formula; space group; system; method; remark; result
polar orthorhombic (Pca21) HfO2 with uncompensated vacancies on 3.12% of the O sites; -; (001) film at 0% biaxial strain, Hf32O62 cell, uniform polarization reversal with the polar and spacer layers swapping roles; DFT (LDA); "the same calculation in r2SCAN+rVV10 missed its lab check; real films switch at far lower fields"; "theoretical intrinsic coercivity from the steepest slope of the polarization-reversal path, forward 18.6 MV/cm; intrinsic coercive field for backward switching, from the steepest slope of the energy path 15.5 MV/cm"
alpha-quartz silica; -; Al substitutional on Si next to an O vacancy, charge +1, atom: O with 3 Si at 1.77 to 1.82 Å, 1.8 Å from the defect; r2SCAN ΔSCF; such values missed their lab check; final-state contribution to the O 1s core-level shift relative to the perfect crystal -0.40 eV
a-HfO2 with OH coverage of 6.7 nm⁻²; -; "surface O atom (bonded to 2 H and Hf; donating an H bond to Cl, donating an H bond to O; 0.1 Å below the adsorbate-free surface's top heavy atom) beside intact adsorbed ZrCl4, coverage 0.84 per nm²"; PBEsol ΔSCF on r2SCAN+rVV10 geometries; "its lab check passed, but had no case like this; one small patch, and a learned potential made the glass; a bond of the surface opens"; "O 1s core ionization energy (relative to the vacuum level of the surface with no adsorbate, calibrated using one experimental peak) 538.06 eV; binding energy offset of the oxygen 1s photoemission peak from the substrate's own peak 3.55 eV"
gas-phase reaction e + Fe(PF3)3 → PF3⁺ + Fe(PF3)2 + 2e; -; -; PBE0-D3(BJ)//ωB97X-D3(BJ); not checked against measurements; 0 K thermochemical threshold energy 12.83 eV
gas-phase dissociation Ge(O)Me2⁻ → Ge(O)Me + CH3⁻; -; -; ωB97M-V//ωB97X-D3(BJ); not checked against measurements; fragmentation energy at 0 K 3.47 eV
In-doped zinc-blende Al0.75Sc0.25N (2.08% of cations replaced); -; stress-free, one quasi-random Al35Sc12InN48 cell; r2SCAN+rVV10; -; "mean Bader charge on Al atoms 2.48 e; mean Bader charge on Sc atoms 1.86 e; mean Bader charge on In atoms 1.46 e; mean Bader charge on N atoms -2.31 e"
loss of one H atom from adsorbed SiH2 to the Co(0001) surface, leaving SiH* and H*; -; -; RPBE//rev-vdW-DF2; no saddle was found on the path; peak energy of the proposed reaction pathway with respect to the adsorbed reactant 0.33 eV
TiAl; P4/mmm; indices of the four-atom cell; DFT-r2SCAN; not checked against measurements; bulk Sharvin conductance per unit area in the [001] direction at 300 K 0.711 ×10¹⁵ S/m²
otherwise chlorine-covered, 2×1-reconstructed (001) surface of silicon; -; reaction CH3* + H* → CH4(g) (recombinative desorption) at the two atoms of one dimer (Si-CH3 and Si-H), 2.36 nm² cell; HSE06-D3(BJ)//r2SCAN+rVV10 with a CCSD(T) cluster correction; "not checked against measurements; the reference surface relaxed to a lower form"; "energy of the separated products relative to the initial state 2.14 eV; reaction energy (to the adsorbed products, before desorption) 1.94 eV; desorption energy of the gas-phase product 0.20 eV"
gaseous Ru(EtCp)(dmpd)⁻; -; doublet, rearranged, anion of: (2,4-dimethylpentadienyl)(ethylcyclopentadienyl)ruthenium (DER); ωB97X-D3(BJ); the ion is at best metastable; "charge on the Ru atom from Hirshfeld population analysis (HPA) 0.28 e; spin population (Hirshfeld) of the ruthenium atom 0.68"
gas-phase ion-pair formation e⁻ + Rh(EtCp) → Rh⁺ + EtCp⁻ + e⁻; -; -; PBE0-D3(BJ)//ωB97X-D3(BJ); "not checked against measurements; an atom's spin-orbit lowering may be too small"; 0 K thermochemical threshold energy 8.91 eV
gas-phase dissociation AlMe2(OH)⁺ → AlMe(OH)⁺ + CH3; -; -; ωB97M-V//ωB97X-D3(BJ); not checked against measurements; fragmentation energy at 0 K 0.89 eV
Ge4Se3S; P-1; F on S's site, an ordered alloy; r2SCAN+rVV10 with HSE06 band edges; this method missed its lab check; "maximum stable charge state 1 e; lowest stable charge state -1 e"
the reaction MoO(C6H6)* → Mo(C6H6)* + O* on Mo(111); -; -; RPBE//rev-vdW-DF2; this method puts whole depositions too far uphill; reaction energy for separately adsorbed reactants and products -0.15 eV
amorphous In-Ga-Zn oxide (In:Ga:Zn = 10:1:1); -; "H atom (neighbours In at 1.97 Å (which has 4 O), In at 2.01 Å (5 O); nearest O at 2.77 and 2.91 Å) at an O vacancy holding one H (charge -1; as H on metal; the missing O was bonded to 3 In; nearest metals In at 2.1 Å, In at 2.2 Å, In at 2.4 Å, Ga at 2.9 Å and In at 3.5 Å)"; HSE06 on r2SCAN geometries; "such values missed their lab check, which had only other elements; a learned potential made the glass; it may ionize in a larger cell; metals trap two of the electrons, and in HSE06 such forms are almost never as stable as charge +1; includes a lasting rearrangement of the glass"; "²H quadrupolar coupling constant (C_Q) 0.042 MHz; electric field gradient asymmetry parameter 0.38"
O vacancy near the amorphous SiO2/amorphous InGaZnO4 interface (model 2); -; 2.3 Å into the amorphous InGaZnO4 from interface 1, total charge 0, reaction: the O vacancy + H2 → 2 H on its cations; HISS + transition-state theory with a kT/h prefactor; "one path at one site in one model; not checked against measurements"; "common logarithm of the forward rate coefficient in s⁻¹, with zero-point correction, at 125 °C 1.0; common logarithm of the forward rate coefficient in s⁻¹, with zero-point correction, at 400 °C 6.1; common logarithm of the zero-point-corrected back-reaction rate in s⁻¹ at 125 °C -10.7; common logarithm of the zero-point-corrected back-reaction rate in s⁻¹ at 400 °C -0.8"
gaseous MoCl(NH2); -; name: amidochloromolybdenum; B2GP-PLYP-D3(BJ)//ωB97X-D3(BJ); "not checked against measurements; spin-contaminated"; electron affinity at the fixed neutral geometry 0.74 eV
4H-silicon carbide; -; Si vacancy next to O in an interstitial position, 4H polytype, charge -1, spin 1/2, on the hexagonal site of Si, about Cs symmetry, nucleus: C with 4 Si at 1.88 to 1.90 Å, 2.87 Å from the atom with the most spin; DD-PBE0 on HSE06 geometries; -; "¹³C Fermi contact term a 11.7 MHz; ¹³C anisotropic hyperfine parameter b (A∥ = a + 2b) 2.78 MHz; spin-up minus spin-down electron count in the atom's Voronoi cell 0.026 electrons"
reaction [WO(O2)(OH)2(H2O)2] ⇌ [WO2(O2)(OH)]⁻ + 2 H2O + H⁺ in aqueous solution; -; ligand, in any protonation state: peroxide; ωB97M-V/SMD//B3LYP-D4 with 12 explicit outer waters plus a DLPNO-CCSD(T) correction found without them; "the same calculation in ωB97M-V/SMD missed its lab check; the method's mean absolute error on like measurements is 1.9 log units"; pK_a at 25 °C 4.3
reaction Ru(EtCp)2* → Ru(cyclo[C(CHCH3)CHCHCHCH])(EtCp)* + H* on Ru(0001) precovered with 0.6 (EtCp) per nm²; -; 1.59 nm² cell; harmonic transition-state theory on optB88-vdW//rev-vdW-DF2; "the same calculation in rev-vdW-DF2 missed its lab check on clean surfaces' barriers; may be too fast, as any rise to the separated fragments isn't counted"; "log10(k1/s⁻¹), forward step, T = 200 °C 7.5; log10(k1/s⁻¹), forward step, T = 300 °C 8.4; log10(k1/s⁻¹), forward step, T = 400 °C 9.1"
tetragonal (P42/nmc) Hf0.5Zr0.5O2 with Gd on 6.25% of the cation sites, Ce on 3.12% of the cation sites and compensating vacancies on 1.56% of the O sites; -; stress-free, one quasi-random Zr15Hf14Gd2CeO63 cell; DFT (LDA); not checked against measurements; orientationally averaged ε∞ 5.43
NiSi2P3; Imm2; r2SCAN structure, axes a < c < b; LAK + Boltzmann transport with a constant mean free path; not checked against measurements; "transverse orbital magnetoresistance Δρ/ρ at Bλ = 100 T nm (averaged over three axes) 1.2 %; transverse orbital magnetoresistance Δρ/ρ at Bλ = 1000 T nm (averaged over three axes) 40 %; ordinary (orbital) longitudinal magnetoresistance averaged over three axes at a field–mean-free-path product of 100 T nm 0.47 %; ordinary (orbital) longitudinal magnetoresistance averaged over three axes at a field–mean-free-path product of 1000 T nm 16 %"
ScAl; Pm-3m; Sc on Al's site; r2SCAN + dilute-defect thermodynamics; "not checked against measurements; it's magnetic in only some functionals"; E_f,eff (low T, stoichiometric composition) 0.69 eV
Zn_i in amorphous AlN; -; charge +1, mean over cells' lowest sites; DFT-r2SCAN; a learned potential made the glass; "electrons lost by Zn according to Bader charge analysis 0.50 e; total spin moment M_tot 1 μ_B"